First-principles data

Sc<sub>3</sub>Au<sub>2</sub>Ga<sub>4</sub> (C2/m, monoclinic), Ge at the Ga position (next to 1 Au and 2 Ga), 1 in every 16 substituted; BEEF-vdW (remark: doubtful: it includes the strain energy of another functional's geometry); energy of substitution: 0.2 eV
Sc<sub>4</sub>GeCBi (P2<sub>1</sub>/m, monoclinic), Au at the Bi position, 1 in every 4 substituted; rev-vdW-DF2 (remark: doubtful: it includes the strain energy of another functional's geometry); energy of substitution: -0.1 eV